Simulation summary

Compound & Space group & Theory & Calculated E$_{gap}$ [eV] \\
\hline
VMnCd & I4mm & HSE06 & 0.00 \\